Simulation summary

compound, system, method, remark, σ_surf along the 5.24 Å cell vector (tension-positive convention) [N/m], "transverse surface stress (90° to the 5.24 Å cell axis, tensile > 0) [N/m]", magnitude of the surface stress f_xy (x along the 5.24 Å cell edge) [N/m]
"free-standing Hf0.5Zr0.5O2 slab (parent phase: antipolar orthorhombic Pbca, orientation: (001), cation layers: 6)", "indexed using lattice parameters 10.0, 5.2 and 5.1 Å, alternating planes of hafnium and zirconium, uptake of 2 H2O per 53 Å² cell on each face", r²SCAN+rVV10, not checked against measurements, 0.43, 0.71, 0.00